Simulation summary

Li2HgSiTe4 [I-42m, No. 121]
functional: strained cells' stresses (r2SCAN+rVV10)
longitudinal modulus, as AMSET was given it: 47 GPa

ZrTiC [Imma, No. 74], (001) slab
functional: r2SCAN meta-GGA
surface energy: 1.9 J/m²

1T-HfSe2 [P-3m1]
functional: rev-vdW-DF2
net magnetic moment: 0.0 μB per atom

KNd2CuS4 [Cmcm, No. 63]
functional: HSE06 with independent particles, at long wavelengths
long-wave birefringence by independent particles on HSE06's bands: 0.106
long-wave refractive index by independent particles on HSE06's bands: 2.32

Tm6RuZn5 [Cmmm, No. 65]
functional: r2SCAN meta-GGA
coherence length without defects in r2SCAN: 1943 nm
London penetration depth without defects in r2SCAN: 69 nm
product of λ and the phonons' mean square energy in r2SCAN: 66 meV²
logarithmic mean energy of the phonons that couple in r2SCAN: 10.9 meV

double perovskite Tb2NiMnO6, temperature: 300, grain: 50, mass of: Tb, mass: 45.0
functional: Boltzmann equation in r2SCAN+U, with Tb's mass set to 45
remark: without scattering by spins
lattice thermal conductivity along b at 300 K by the Boltzmann equation in r2SCAN+U, with one element's mass changed: 8.52 W/(m K)
lattice thermal conductivity along c at 300 K by the Boltzmann equation in r2SCAN+U, with one element's mass changed: 9.02 W/(m K)
mean lattice thermal conductivity in grains of 50 nm at 300 K by the Boltzmann equation in r2SCAN+U, with one element's mass changed: 5.35 W/(m K)

Sc2TeS2 [P-3m1, No. 164], (0001) slab
functional: r2SCAN+rVV10
ionization potential: 5.9 eV

Ag2InAlSe2S2 [C2]
functional: r2SCAN meta-GGA
bulk modulus: 57 GPa